Calculated properties

a free-standing (101) film of 12 cation layers cut from polar orthorhombic (Pca21) HfO2, polar axis c, with 3 H2O taken up on each face and 1 × (H⁺ taken off on the positive face and H⁺ added on the negative face) per 36 Å² cell by r2SCAN+rVV10 (remark: not checked against measurements) → interlayer separation Δz between cation planes 1 and 2 (plane 1 at the positive polar surface) 1.694 Å, interlayer separation Δz between cation planes 2 and 3 (plane 1 at the positive polar surface) 1.859 Å, interlayer separation Δz between cation planes 3 and 4 (plane 1 at the positive polar surface) 1.813 Å, interlayer separation Δz between cation planes 4 and 5 (plane 1 at the positive polar surface) 1.802 Å, interlayer separation Δz between cation planes 5 and 6 (plane 1 at the positive polar surface) 1.815 Å, interlayer separation Δz between cation planes 6 and 7 (plane 1 at the positive polar surface) 1.811 Å
free-standing (111) slab of monoclinic (P21/c) Hf0.5Zr0.5O2 with 5 cation layers, Hf and Zr in alternate planes, with 1 HF taken up on each face per 49 Å² cell by r2SCAN+rVV10 (remark: not checked against measurements) → interlayer spacing between cation layers 1 and 2 (numbered from the surface, averaged over both faces) 2.831 Å, interlayer spacing between cation layers 2 and 3 (numbered from the surface, averaged over both faces) 2.834 Å